DFT results

r2SCAN with HSE06 band edges predicts that substitutional Au on the Zr site in orthorhombic PZO (remark: spin-orbit coupling matters here, and is left out; less sure for a partly filled d or f shell; the host's gap is unsure) has a (+/−) defect level above the top of the valence band of 1.21 eV, a (+/−) defect level below the bottom of the conduction band of 2.65 eV, a (−/3−) defect level above the top of the valence band of 1.34 eV and a (−/3−) defect level below the bottom of the conduction band of 2.51 eV.

DFT-HSE06 predicts that substitutional Ag on the Si site in disilicon dinitride oxide (Si₂ON₂) (Cmc2₁) (remark: less sure for a partly filled d or f shell; the host's gap may be too narrow) has a (2−/3−) defect level above the top of the valence band of 4.42 eV and a (2−/3−) defect level below the bottom of the conduction band of 2.18 eV.

DFT-r2SCAN gives interstitial O in amorphous In-Ga-Zn-O with an In:Ga:Zn atomic ratio of 4:2:3 (peroxide site, bond lengths at q = 0: O(1)–Ga 1.92 Å, O(1)–Zn 2.08 Å, O(2)–Zn 1.94 and 1.99 Å) (remark: a learned potential made the glass; not checked against measurements, and a related check on crystals missed; one site in one model) a (0/2−) defect level above the top of the valence band of 0.52 eV.

DFT-HSE06 predicts that an adatom of H on free-standing monolayer WS2 (2H) under 2% biaxial compression (remark: the same atoms are lower as another defect; such values missed their lab check) has a (+/0) defect level above the top of the valence band of 1.19 eV, a (+/0) defect level below the bottom of the conduction band of 1.36 eV and a defect level ε(+1/0) with respect to the vacuum level of -4.84 eV.

DD-RSH-CAM gives a Mn interstitial defect in rhombohedral germanium monotelluride (remark: a lower state may be missing; spin-orbit coupling matters here, and is left out; a less sure level; may be too deep; less sure for a partly filled d or f shell; this method missed its lab check) a (2+/+) defect level above the top of the valence band of 0.38 eV and a (2+/+) defect level below the bottom of the conduction band of 0.16 eV.

DFT-r2SCAN predicts that W on Hf's site in HfO2 (Pca21) (in its lowest form at each charge) (remark: not checked against measurements) has a (2+/+) defect level above the top of the valence band of 2.39 eV, a ∂(ε(+2/+1) − E_VBM)/∂P of -2 meV/GPa and a pressure derivative of the (+2/+1) level depth below the conduction-band minimum of 13 meV/GPa.

DFT-r2SCAN predicts that S on N's site in β-Si3N4 (P63/m) (on the N site with 3 Si neighbours at a mean 1.74 Å, net spin 1 μB at charge -2 and 0 μB at charge -3, in a metastable form at charge -3) (remark: it has rearranged away from the named sites; one charge is never the lowest (negative U); this method missed its lab check) has a (2−/3−) defect level above the top of the valence band of 3.94 eV and a (2−/3−) defect level below the bottom of the conduction band of 1.05 eV.

DFT-r2SCAN gives interstitial O in amorphous In-Ga-Zn-O with an In:Ga:Zn atomic ratio of 10:1:1 (site forming a peroxide O–O dimer in charge state 0, first O bound to In (2.09 Å) and In (2.24 Å), second to Zn (2.06 Å) and In (2.14 Å)) (remark: a learned potential made the glass; not checked against measurements, and a related check on crystals missed; one site in one model) a (0/2−) defect level above the top of the valence band of 0.55 eV.

dielectric-dependent range-separated hybrid r2SCAN gives Sb_Mo point defect in suspended monolayer 2H-MoSe₂ (remark: such values missed their lab check) a (+/0) defect level above the top of the valence band of 0.47 eV, a (+/0) defect level below the bottom of the conduction band of 1.97 eV, a defect level ε(+1/0) with respect to the vacuum level of -5.52 eV, a (0/−) defect level above the top of the valence band of 1.25 eV, a (0/−) defect level below the bottom of the conduction band of 1.18 eV and a defect level ε(0/-1) with respect to the vacuum level of -4.73 eV.

DD-PBE0 on r2SCAN geometries gives an extra Zn atom in amorphous SiOₓ with x = 1.75 (lowest-energy site per supercell, averaged over supercells) (remark: not checked against measurements; the glass is a bond-switching model) a (2+/0) defect level above the top of the valence band of 2.91 eV.

G0W0@r2SCAN + r2SCAN relaxation energies gives substitutional In on the C site in beta-silicon carbide (remark: a charge may not be stable; not converged with the cell's size; not checked against measurements) a (0/−) defect level above the top of the valence band of 2.28 eV.

DD-RSH-CAM predicts that substitutional Ba on the Al site in zinc-blende aluminum arsenide (remark: this method missed its lab check) has a (0/−) defect level above the top of the valence band of 1.27 eV and a (0/−) defect level below the bottom of the conduction band of 0.96 eV.

DD-PBE0 on r2SCAN geometries predicts that an interstitial Na atom in organosilicate glass (SiCOH) with a single methyl group per Si (lowest-energy site per supercell, averaged over supercells) (remark: not checked against measurements; the glass is a bond-switching model) has a (+/0) defect level above the top of the valence band of 7.55 eV.

DFT-HSE06 predicts that interstitial Au in B-Ta2O5 (C2/c) (remark: a lower state may be missing; spin-orbit coupling matters here, and is left out; less sure for a partly filled d or f shell; the host's gap is unsure; this method missed its lab check) has a (3+/+) defect level above the top of the valence band of 1.80 eV and a (3+/+) defect level below the bottom of the conduction band of 2.96 eV.

DFT-HSE06 predicts that the N_O defect in amorphous Ga₂O₃ (on a threefold-coordinated O site with Ga neighbors at 1.82, 1.91 and 1.95 Å in the pristine host) (remark: a learned potential made the glass; not checked against measurements, and a related check on crystals missed; one site in one model) has a (+/−) defect level above the top of the valence band of 2.28 eV.

DFT-HSE06 predicts that a H interstitial defect in wurtzite aluminum nitride (P6₃mc) (μ_tot(q = +1) = 0 μB, μ_tot(q = 0) = 1 μB, q = +1 in a metastable atomic configuration) (remark: one charge is never the lowest (negative U)) has a (+/0) defect level above the top of the valence band of 3.94 eV and a (+/0) defect level below the bottom of the conduction band of 1.66 eV.